DFT results

- V2Ru3Zn (P4/mmm), -1.6% uniaxial strain along [001]: PET-OMAD-S (machine-learned potential) (remark: without LO-TO splitting) highest zone-center phonon frequency 321 cm-1
- Y2LuAlO6 (R-3): DFT (PBEsol) (remark: without LO-TO splitting) highest zone-center phonon frequency 680 cm-1
- ordered ZnS0.4Se0.2Te0.4 (Cm), -1% biaxial strain in the (001) plane: SevenNet-0 (machine-learned potential) (remark: without LO-TO splitting) highest zone-center phonon frequency 255 cm-1
- MgLa2GeO6 (R-3), at 5 GPa: PBE0 (remark: without LO-TO splitting) highest zone-center phonon frequency 766 cm-1